Computed values

Within r2SCAN, SmAgGa3 (I-4m2) is found to have a density of states within about 0.2 eV of the Fermi energy of 0.866 states/eV per atom, a spin polarisation in the vicinity of the Fermi level of 65.95 % and a largest on-site spin moment of 5.364 μB.
Hf4CO3 (Pmmm) was studied in LDA, where its density of states within about 0.2 eV of the Fermi energy equals 0.417 states/eV per atom.
CoPtNi2Si4 (No. 6) was studied in rSCAN, where its density of states within about 0.2 eV of the Fermi energy equals 0.264 states/eV per atom.
Within PBE, T′-phase La2CuO4 (under 2 GPa) (remark: doubtful) is found to have a density of states within about 0.2 eV of the Fermi energy of 0.117 states/eV per atom.
Within rVV10, MoNbTe4 (No. 187) is found to have a density of states within about 0.2 eV of the Fermi energy of 0.577 states/eV per atom.
Within r2SCAN, ReAg (Pm-3m) is found to have a density of states within about 0.2 eV of the Fermi energy of 0.905 states/eV per atom and an average Fermi velocity of 5.100 10⁵ m/s.
MnZnTe2 (No. 166) was studied in r2SCAN, where its density of states within about 0.2 eV of the Fermi energy equals 0.433 states/eV per atom, its average Fermi velocity equals 5.328 10⁵ m/s, its spin polarisation in the vicinity of the Fermi level equals 14.54 % and its largest on-site spin moment equals 4.118 μB.
Within PBEsol, IrCoSi4 (R-3m) is found to have a density of states within about 0.2 eV of the Fermi energy of 0.340 states/eV per atom.
MoP (P63/mmc) (started as wurtzite) was studied in PBE, where its density of states within about 0.2 eV of the Fermi energy equals 1.013 states/eV per atom, its average Fermi velocity equals 3.733 10⁵ m/s and its E − E(WC-type) equals 597.9 meV/atom.
Within PBE, ordered CdS0.5Se0.5 (No. 166) (remark: doubtful: the average over energy may be far from the value at the Fermi level itself, and can even change the other way) is found to have a density of states within about 0.2 eV of the Fermi energy of 0.112 states/eV per atom.
TiCo (No. 221) was studied in optB86b-vdW, where its density of states within about 0.2 eV of the Fermi energy equals 1.205 states/eV per atom, its average Fermi velocity equals 3.133 10⁵ m/s, its spin polarisation in the vicinity of the Fermi level equals 8.85 % and its largest on-site spin moment equals 0.714 μB.
Within LDA, SrCaRe2Bi4 (No. 99) is found to have a density of states within about 0.2 eV of the Fermi energy of 0.711 states/eV per atom.
Within PBE, L12 MnPd3 is found to have a density of states within about 0.2 eV of the Fermi energy of 0.958 states/eV per atom, a spin polarisation in the vicinity of the Fermi level of -14.95 %, a VRH shear modulus G of 58.59 GPa, an E_VRH of 155.8 GPa, an elastic tensor component C11 of 197.0 GPa and an elastic tensor component C12 of 129.7 GPa.
Within PBE, Pb2HfNbO6 (No. 123) (under biaxial strain of +2.25% in the (100) plane) (remark: doubtful) is found to have a density of states within about 0.2 eV of the Fermi energy of 0.354 states/eV per atom.
Within LDA, α-MnTe (No. 194) (under biaxial strain of -3% in the (0001) plane) (remark: doubtful) is found to have a density of states within about 0.2 eV of the Fermi energy of 0.245 states/eV per atom.
BaZn (Pm-3m) was studied in LDA, where its density of states within about 0.2 eV of the Fermi energy equals 0.735 states/eV per atom, its average Fermi velocity equals 6.343 10⁵ m/s, its free-carrier plasma energy averaged over all directions equals 5.090 eV and its direction-averaged ρλ equals 12.86 10⁻¹⁶ Ω m².